low-cristobalite SiO₂(101) with 4.9 single silanol groups per square nanometre, reaction O-H* + SiMe3(NC4H8) → O-SiMe3* + pyrrolidine (first ligand exchange), A = 1.63 nm² per surface cell by RPBE//r²SCAN+rVV10 (remark: not checked against measurements; includes a rearrangement after desorption; the by-product is still bonded) => product desorption energy -1.38 eV
InGaZnO4 [P2/m], Co on Ga's site, with its cations ordered, net spin 3 μB at charge +1 and 4 μB at charge 0 by HSE06 (remark: the spin is unsure) => mass-weighted displacement ΔQ between charge states +1 and 0 1.85 amu^½ Å, peak atomic displacement for the +1/0 charge-state pair 0.18 Å